First-principles data

tetragonal BaYMgO₅B (space group P4bm), start: r²SCAN | G0W0 from r²SCAN | lowest direct Eg^QP (G0W0 from r2SCAN) 6.29 eV | energy difference between the lowest direct and fundamental quasiparticle gaps (G₀W₀, r²SCAN starting point) 0.00 eV